{"formula": "orthorhombic CoAuSn8", "sg": "No. 21", "xc": "GGA-PBEsol", "formation energy [eV/atom]": -0.13}
{"formula": "cubic Ga4PN3", "sg": "No. 215", "case": "pressurized to 10 GPa", "xc": "GFN1-xTB (tight binding)", "volume [Å³/atom]": 13.8}
{"formula": "orthorhombic AuHO", "sg": "No. 39", "case": "-0.8% (100) biaxial strain", "xc": "CHGNet 0.3.0+D3(BJ) (machine-learned potential)", "energy relative to the unstrained cell [meV/atom]": 0.415, "mean in-plane stress, positive in tension [GPa]": -0.704}
{"formula": "graphite (C)", "sg": "No. 194", "case": "-1.6% (0001) biaxial strain", "xc": "rev-vdW-DF2", "strain normal to the (0001) plane [%]": -0.335}
{"formula": "orthorhombic ordered Mg0.75Cd0.25F2", "sg": "No. 38", "xc": "SevenNet-l3i5 (machine-learned potential)", "volume [Å³/atom]": 12.5}
{"formula": "orthorhombic Ba2ZnBi2", "sg": "No. 72", "case": "-1.5% (010) biaxial strain", "xc": "PBEsol+D3(BJ)", "energy relative to the unstrained cell [meV/atom]": 4.920, "mean in-plane stress, positive in tension [GPa]": -1.554}
{"formula": "orthorhombic InGaSTe", "sg": "No. 31", "case": "under uniaxial strain of -3% in the [100] direction", "xc": "HSE06@PBE", "remark": "doubtful", "theoretical smallest direct gap [eV]": 1.906}
{"formula": "orthorhombic CuZnGaSb2", "sg": "No. 47", "xc": "PET-MAD-S 1.6 (machine-learned potential)", "formation energy [eV/atom]": 0.22}